Calculated properties

| Compound | Case | Theory | Remark | Shift of the onset of the O K-edge absorption (relative to the same atom without the defect) [eV] | Shift of the centroid of the O K-edge absorption (relative to the same atom without the defect) [eV] |
|---|---|---|---|---|---|
| amorphous form of InGaZnO4 | O atom (neighbours In at 2.12 Å (which has 4 O), Ga at 2.12 Å (6 O), In at 2.13 Å (6 O), In at 2.42 Å (6 O); 2.21 Å from the defect) at an O vacancy (charge +2; the missing O was bonded to 3 In and 1 Ga; nearest metals In at 2.1 Å, Ga at 2.3 Å, In at 2.5 Å, In at 3.0 Å and Ga at 3.3 Å) | r2SCAN with half a core hole | such values missed their lab check; a learned potential made the glass; includes a lasting rearrangement of the glass | -0.21 | -0.58 |